(NH$_2$ + H)/AlN(10$\bar{1}$0) (one Al-NH$_2$ bond per top Al, one N-H bond per top N), Cl atom (bonded to Mo; Cl-Mo 2.54 Å) of intact adsorbed MoO2Cl2, coverage 1.08 per nm²
functional: r2SCAN+rVV10
height above the adsorbate-free surface's top heavy atom: 1.6 Å